Compound & Functional & Remark & Result \\
\hline
CdTe(110)/HfSi interface & r2SCAN with HSE06 band edges & this method failed a lab check: a barrier's change between two contacts on one III–V crystal; this method failed a lab check: a barrier's change between two nitrides or other such compounds on Si or Ge & electron barrier 0.275 eV; hole barrier 0.968 eV \\
WSeTe on PtTeSe & HSE06 with r2SCAN's spin-orbit shift & unreliable, as it has next to no gap & calculated lower sheet's gap 1.13 eV; calculated upper sheet's gap 1.49 eV \\
film of hexagonal Na₃Sb(0001) on cubic Si(100) & r2SCAN+rVV10 with HSE06 band edges & - & valence offset (film less substrate) -0.262 eV; conduction offset (film less substrate) -0.490 eV \\
P-3m1 MgBr2(0001) on Fd-3m Ge(100), fit 2 & r2SCAN+rVV10 & - & work of separation 0.175 J/m²; shortest distance across 3.56 Å; interface dipole -0.509 eV \\
I41/amd BaCu2O2(100) on R-3m Ba3V2O8(0001) & r2SCAN+rVV10 with HSE06 band edges & - & valence offset (film less substrate) 2.39 eV; conduction offset (film less substrate) -0.367 eV \\
cubic NbC(100)/olivine-type BeAl₂O₄(010) stack & r2SCAN+rVV10 with HSE06 band edges & this method failed a lab check: a barrier's change between two metals on one substrate & electron barrier 3.36 eV; hole barrier 5.04 eV \\
Pd(111)/berlinite-type GaPO₄(01−12) stack & r2SCAN+rVV10 with HSE06 band edges & - & electron barrier 2.84 eV \\
Fm-3m LuN(100) on P42/nmc HfO2(001) & r2SCAN+rVV10 & - & work of separation 1.71 J/m²; shortest distance across 2.14 Å; interface dipole -2.61 eV \\
P63/mmc Zr2InN(0001) on P63/mmc TlInS2(0001) & r2SCAN+rVV10 & this method failed a lab check: work of separation & work of separation 0.888 J/m² \\
orthorhombic ScAlN₂(110) [wurtzite (10-10)]/X₁-La₂SiO₅(100) interface & r2SCAN+rVV10 & - & work of separation 1.43 J/m²; shortest distance across 1.87 Å; interface dipole 0.704 eV \\
film of monoclinic Nb₂O₅(100) on hexagonal InGaO₃(0001) & r2SCAN+rVV10 with HSE06 band edges & - & valence offset (film less substrate) 0.0711 eV; conduction offset (film less substrate) 0.881 eV \\
rhombohedral Bi(0001)/hcp Os(0001) interface & r2SCAN+rVV10 & - & work of separation 1.66 J/m²; shortest distance across 2.85 Å; contact potential -1.08 eV \\